formula & case & functional & remark & result \\
\hline
an O vacancy with added N near the interface of amorphous SiO2 on amorphous InGaZnO4 & 1.2 Å into the amorphous InGaZnO4 from interface 2 & r²SCAN & one site in one model; the glass itself may hold the carrier; the same calculation in HSE06 missed its lab check & Fermi level above the amorphous InGaZnO4 VBM at which charge states 0 and -1 have equal formation energy 0.49 eV \\
an O vacancy near the interface of amorphous Al2O3 on amorphous InGaZnO4 & 3.2 Å into the amorphous Al2O3 from interface 1, at a site bonded to 4 Al & TASK & one site in one model; one charge is only metastable; the same calculation in HSE06 missed its lab check & Fermi level above the amorphous InGaZnO4 VBM at which charge states +1 and 0 have equal formation energy 2.80 eV \\